{"compound": "Na3Bi", "space_group": "Fm-3m", "system": "(110) surface, 13.4 Å film", "method": "r2SCAN", "IP [eV]": 3.53}